Calculated properties

DFT (r2SCAN) gives an O atom (bonded to 2 Ga and 1 Zn; 3.65 Å from the defect) at an O vacancy holding two H (charge +2; as one H on metal and a hydroxyl; the missing O was bonded to 2 Ga and 1 Zn; nearest metals Ga at 1.7 Å, Ga at 1.9 Å, In at 4.0 Å, Ga at 4.0 Å and Zn at 4.2 Å) in InGaZnO$_{4}$ (amorphous, low density, 5.24 g/cm³) (remark: not checked against measurements; a learned potential made the glass; without the cell's charged background, about 0.2 eV higher per unit of positive charge; with the core hole its sign may differ) an initial-state O 1s binding energy relative to the average for oxygen in the defect-free film of 0.24 eV and an O 1s BE shift (initial state only, same atom, defective minus pristine) of 0.08 eV.